Simulation summary

According to DFT-PBEsol, monoclinic ordered Ta$_{0.25}$Nb$_{0.75}$P (#12) has a P-site bond length averaged over the 6 nearest neighbours of 2.525 Å.

According to DFT-PBE, monoclinic P$_{6}$SnTi$_{5}$ (#12) has a P-site bond length averaged over the 6 nearest neighbours of 2.557 Å.